| Crystal | Symmetry | Case | Functional | Remark | Result |
|---|---|---|---|---|---|
| tetragonal N5Nb2Ti3 | I4/mmm, #139 | (110) surface plane, 4.3 Å thick film | GGA-PBEsol | - | average nearest-neighbour interatomic distance 2.090 angstrom; film thickness measured between the outermost atomic centers 2.388 angstrom; min. internuclear distance 2.036 angstrom |
| trigonal Nb2O9Sr3Ti | P-3m1, #164 | neutral missing strontium atom (site 1 of 2), 30-atom supercell, elemental reference states | GGA-PBE | doubtful: it includes the strain energy of another functional's geometry | defect formation enthalpy ΔHf 2.78 eV |
| Cu2InScO4 | P-3m1 | (11-20) surface, 5.0 Å film | GGA-PBE | - | E_vac − E_CBM 3.95 eV |
| orthorhombic Ga2InN3 | Cmc21, #36 | (100) surface plane, 5.0 Å thick film | HSE06@PBE | - | E_vac − E_CBM 4.63 eV |
| rhombohedral ordered In0.5Ga0.25Al0.25Sb | R3m, #160 | neutral missing antimony atom (next to 1 Ga and 3 In), 32-atom supercell, elemental reference states | DFT-LDA | doubtful: it includes the strain energy of another functional's geometry | defect formation enthalpy ΔHf 2.60 eV |
| L21 AlNbRu2 | - | neutral missing aluminum atom, 32-atom supercell, elemental reference states | SCAN | doubtful: it includes the strain energy of another functional's geometry | defect formation enthalpy ΔHf 5.41 eV |
| monoclinic ordered In0.75Al0.125Ga0.125N | Cm, #8 | - | r2SCAN meta-GGA | - | average distance d_avg from Ga to the 4 nearest atoms 1.982 angstrom; average distance d_avg from Al to the 4 nearest atoms 1.928 angstrom |
| triclinic ordered Hf0.25Zr0.25Ti0.5Si | P-1, #2 | germanium-for-silicon substitution (next to 1 Hf, 2 Si, 4 Ti and 2 Zr), 1 out of 16 | GGA-PBEsol | - | N(E) within ~0.4 eV of EF 0.360 states/eV per atom |